Simulation summary

r²SCAN+SOC gives a (101)-oriented surface of AgTh₂ [I4/mcm] (t_film = 11.3 Å) a density of states N(E) averaged over approximately EF ± 0.2 eV of 1.264 states/eV per atom.